Computed values

Compound & Space group & System & Theory & Remark & Theoretical smallest direct gap [eV] & measured \\
\hline
GaInSe₂ & R3m & - & LDA (VWN) & doubtful: the gap is so narrow that the bands may be crossed or inverted & 0.132 & - \\
GaInCu₂O₄ & P3̄m1 & +1.5% uniaxial strain along [0001], other dimensions held & HSE06+D3(BJ) & - & 2.867 & - \\
ZrPtS4 & P2/m & -1.5% biaxial strain in the (100) plane & GW (G0W0 from PBE) & doubtful: the step to a band edge, which was taken from another method's bands, may not hold here & 1.283 & - \\
In4AlP4As & Imm2 & - & HSE06 & - & 1.335 & - \\
LaYO₃ (lanthanum yttrium oxide) & P3m1 & +2.4% uniaxial strain along [1-100] & LDA & - & 4.271 & - \\
Sn₃Ge₃N₈ & Pm & +2.25% biaxial strain in the (100) plane & PBEsol & - & 0.394 & - \\
4H-tin disulfide & P6₃mc & - & SCAN & - & 1.705 & SnS2 (CdI2 type (C6), P-3m1): smallest direct gap 2.88 eV (direct transition, optical absorption) \\
antifluorite Na2Se & Fm-3m & - & GW (G0W0 from PBE) & - & 3.535 & - \\